First-principles data

Q: What does r2SCAN give for orthorhombic CdRuGa (space group Cmcm)?
A: The density is 9.070 g/cm³, the mean distance to the nearest neighbour is 2.534 Å, the lattice constant a is 4.446 Å and the lattice constant c is 4.509 Å.

Task: estimate the r2SCAN result for orthorhombic HfMoW₂Si₄ (space group Pmmm).
Answer: density 10.45 g/cm³, mean distance to the nearest neighbour 2.543 Å, lattice constant a 3.333 Å, lattice constant b 4.609 Å, lattice constant c 7.803 Å and mean distance from the Mo site to its 4 nearest neighbours 2.498 Å

Q: What does r2SCAN give for orthorhombic NaCuIn₂Se₄ (space group Ama2)?
A: The density is 4.765 g/cm³, the mean distance to the nearest neighbour is 2.493 Å, the lattice constant a is 8.242 Å, the lattice constant b is 9.798 Å and the lattice constant c is 10.91 Å.

Task: estimate the r2SCAN result for orthorhombic Ge₂SnSSe₂ (space group Imm2).
Answer: density 5.176 g/cm³, mean distance to the nearest neighbour 2.616 Å, lattice constant a 3.893 Å, lattice constant b 5.752 Å, lattice constant c 13.01 Å and mean distance from the Ge site to its 6 nearest neighbours 2.891 Å

Q: What does r2SCAN give for Sc5BiTe4 (space group Immm)?
A: The density is 6.073 g/cm³, the mean distance to the nearest neighbour is 2.949 Å, the lattice constant a is 4.178 Å, the lattice constant b is 5.916 Å, the lattice constant c is 20.89 Å and the mean distance from the Bi site to its 6 nearest neighbours is 2.963 Å.

Task: estimate the HSE06 result for monoclinic Cs₂Te₅ (space group C2/m).
Answer: density 4.889 g/cm³, mean distance to the nearest neighbour 3.121 Å, lattice constant a 12.29 Å, lattice constant b 9.643 Å, lattice constant c 5.806 Å and β of the conventional cell 116.8 °

Q: What does r2SCAN give for trigonal La₉Rh₂Sn₃ (space group P3̄m1)?
A: The density is 6.647 g/cm³, the mean distance to the nearest neighbour is 2.935 Å, the lattice constant a is 7.526 Å, the lattice constant c is 9.229 Å and the mean distance from the Rh site to its 6 nearest neighbours is 2.731 Å.

Q: What does r2SCAN give for triclinic YIn₂Hf₃C₅N (space group P1)?
A: The density is 9.448 g/cm³, the mean distance to the nearest neighbour is 2.263 Å, the lattice constant a is 5.776 Å, the lattice constant b is 5.848 Å, the lattice constant c is 5.940 Å and the mean distance from the In site to its 6 nearest neighbours is 2.506 Å.